ordered In$_{0.5}$Ga$_{0.5}$S$_{0.5}$Se$_{0.5}$ in R3m, rhombohedral, -1.6% biaxial strain in the (0001) plane by r2SCAN0 => theoretical direct gap E$_g$,dir 2.829 eV
arsenic(II) sulfide in C2/c, monoclinic, at 4.5 GPa by rev-vdW-DF2 => theoretical direct gap E$_g$,dir 1.043 eV
BaRhO$_6$I in P312, trigonal, at 10 GPa by DD-r2SCANH => theoretical direct gap E$_g$,dir 4.766 eV
kesterite CZSiS by TASK => theoretical direct gap E$_g$,dir 2.759 eV [expt.: Cu2ZnSiS4 (wurtz-stannite, Pmn21): smallest direct gap = 3.32 eV (300 K)]
ordered Rb$_{0.5}$K$_{0.5}$GeH$_3$ in Pm, monoclinic by r2SCAN => theoretical direct gap E$_g$,dir 2.895 eV
InAl4AsSb4 in Imm2 by PBEsol+D3(BJ) => theoretical direct gap E$_g$,dir 0.876 eV
KLaHf$_2$O$_6$ in Amm2, orthorhombic, at 2.5 GPa by r2SCAN => theoretical direct gap E$_g$,dir 4.331 eV
Ga$_3$Se$_2$S in P3m1, trigonal by r2SCAN+D3(BJ) => theoretical direct gap E$_g$,dir 1.441 eV
HgCd3Zn4Te8 in R3m by AK13 => theoretical direct gap E$_g$,dir 1.420 eV
HfSn2S6 in P-31m by evGW0@r2SCAN => theoretical direct gap E$_g$,dir 2.023 eV
ordered Mg$_{0.25}$Cd$_{0.75}$Se$_{0.75}$Te$_{0.25}$ in Amm2, orthorhombic by HSEsol => theoretical direct gap E$_g$,dir 1.442 eV, m$_h$* (harmonic average over directions) 0.286 m₀
C$_{24}$F$_{16}$N$_2$ in P2$_1$/c, monoclinic by rVV10 => theoretical direct gap E$_g$,dir 1.706 eV
ordered InAl$_{0.5}$Ga$_{0.5}$Se$_3$ in P1, triclinic, +2.25% uniaxial strain along [001], other dimensions held by HSE06 => theoretical direct gap E$_g$,dir 1.993 eV
AgCdPS$_4$ in I-4, tetragonal by RS-DDH => theoretical direct gap E$_g$,dir 3.797 eV
AuSb$_3$O$_6$ in P2/m, monoclinic by HSE06 => theoretical direct gap E$_g$,dir 1.781 eV
BaMg$_2$Si$_2$O$_7$ in C2/c, monoclinic by HSE06 => theoretical direct gap E$_g$,dir 6.508 eV